Computed values

IrBa2O4 (I4/mmm, tetragonal), (110) plane strained biaxially by +1%, remaining dimensions unchanged
functional: HSE06
lowest optical-branch frequency at the BZ center (negative for an imaginary mode): 89.27 cm-1

GaAlN2 (R-3m)
functional: PBEsol
atomic volume: 8.8 Å³/atom

Zr8Pt2CuNi (I4/mmm)
functional: r²SCAN-L
density of states within about 0.4 eV of the Fermi energy: 0.762 states/eV per atom

AuCa2P (R3m, rhombohedral), constrained to the Ba2AuP lattice
functional: rSCAN
calculated electronic band gap: 1.41 eV

ordered CdSnAs0.5Sb1.5 (C2, monoclinic), uniaxial [100] strain of +3%
functional: PBEsol
remark: without LO-TO splitting
highest optical phonon frequency at Γ: 198 cm-1

Li9NSe3 (Pm-3m, cubic)
functional: PET-OMat-S (machine-learned potential)
bulk elastic modulus: 40 GPa

Na2YSbTe4 (P2/m)
functional: PBEsol
remark: doubtful
static dielectric constant κ: 28.1

Ge3C (P3m1, trigonal), -2.4% isotropic strain within the (10-10) plane
functional: r²SCAN
unit cell dimension c: 5.939 Å
volumetric mass density: 5.766 g/cm^3
nearest-neighbor distance averaged over all atoms: 2.096 Å
minimum first-shell distance around Ge: 1.978 Å
longest center-to-vertex distance in the Ge coordination polyhedron: 2.389 Å
out-of-plane strain ε⊥ for the (10-10) orientation: 1.539 %

Sb3GaP4 (P3m1, trigonal), constrained to the In3GaP4 lattice
functional: r²SCAN
remark: without LO-TO splitting
highest optical phonon frequency at Γ: 360 cm-1

PbSc (Cmcm, orthorhombic)
functional: HISS
atomic volume: 24.9 Å³/atom

ZnCuTi (P4mm, tetragonal)
functional: r²SCAN
room-temperature resistivity: 25.0 micro-ohm cm

WMo2S5Te (P3m1), +1% biaxial strain in the (0001) plane, other dimensions held
functional: r²SCAN+D3(BJ)
ΔE vs. the undeformed cell: 3.079 meV/atom
mean in-plane stress (negative in compression): 2.545 GPa